DFT-r2SCAN run on tetragonal Y2FePtC [P4/mmm, tetragonal] finished: free-carrier plasma frequency = 3.56 eV, vF,rms = 4.19 ×10⁵ m/s, λ × ρ0 = 18.0 ×10⁻¹⁶ Ω m², smallest principal plasma frequency = 2.90 eV, ωp,max = 4.60 eV, electrical resistivity times electron mean free path (ρ·λ) for transport along the best axis = 13.1 ×10⁻¹⁶ Ω m²
r2SCAN+rVV10 run on rhombohedral BiSn2S4 [R-3m, rhombohedral] finished: free-carrier plasma frequency = 2.78 eV, vF,rms = 3.47 ×10⁵ m/s, λ × ρ0 = 23.3 ×10⁻¹⁶ Ω m², smallest principal plasma frequency = 2.63 eV, ωp,max = 3.05 eV, electrical resistivity times electron mean free path (ρ·λ) for transport along the best axis = 19.4 ×10⁻¹⁶ Ω m²
r2SCAN+U run on tetragonal Sr2CoMnO6 [I4/mmm, tetragonal] finished: free-carrier plasma frequency = 2.95 eV, vF,rms = 2.87 ×10⁵ m/s, λ × ρ0 = 18.7 ×10⁻¹⁶ Ω m², smallest principal plasma frequency = 2.88 eV, ωp,max = 2.98 eV, electrical resistivity times electron mean free path (ρ·λ) for transport along the best axis = 17.7 ×10⁻¹⁶ Ω m²
DFT-r2SCAN run on monoclinic CuCoOS [P2_1/m, monoclinic] finished: free-carrier plasma frequency = 1.30 eV, vF,rms = 1.71 ×10⁵ m/s, λ × ρ0 = 53.5 ×10⁻¹⁶ Ω m², smallest principal plasma frequency = 0.72 eV, ωp,max = 1.73 eV, electrical resistivity times electron mean free path (ρ·λ) for transport along the best axis = 36.1 ×10⁻¹⁶ Ω m²
DFT-r2SCAN run on hexagonal NbRhGa [P6_3/mmc, hexagonal] finished: free-carrier plasma frequency = 5.18 eV, vF,rms = 6.40 ×10⁵ m/s, λ × ρ0 = 12.5 ×10⁻¹⁶ Ω m², smallest principal plasma frequency = 4.12 eV, ωp,max = 6.84 eV, electrical resistivity times electron mean free path (ρ·λ) for transport along the best axis = 9.29 ×10⁻¹⁶ Ω m²
DFT-r2SCAN run on orthorhombic YSc2O4 [Cmcm, orthorhombic] finished: free-carrier plasma frequency = 2.86 eV, vF,rms = 5.08 ×10⁵ m/s, λ × ρ0 = 31.6 ×10⁻¹⁶ Ω m², smallest principal plasma frequency = 1.43 eV, ωp,max = 4.32 eV, electrical resistivity times electron mean free path (ρ·λ) for transport along the best axis = 14.6 ×10⁻¹⁶ Ω m²
DFT-r2SCAN run on tetragonal PdAg2F [P4/mmm, tetragonal] finished: free-carrier plasma frequency = 4.62 eV, vF,rms = 7.41 ×10⁵ m/s, λ × ρ0 = 17.9 ×10⁻¹⁶ Ω m², smallest principal plasma frequency = 2.26 eV, ωp,max = 5.42 eV, electrical resistivity times electron mean free path (ρ·λ) for transport along the best axis = 13.0 ×10⁻¹⁶ Ω m²
DFT-r2SCAN run on hexagonal CaAu6Zn2 [P6/mmm, hexagonal] finished: free-carrier plasma frequency = 6.25 eV, vF,rms = 9.49 ×10⁵ m/s, λ × ρ0 = 12.8 ×10⁻¹⁶ Ω m², smallest principal plasma frequency = 5.79 eV, ωp,max = 7.08 eV, electrical resistivity times electron mean free path (ρ·λ) for transport along the best axis = 11.4 ×10⁻¹⁶ Ω m²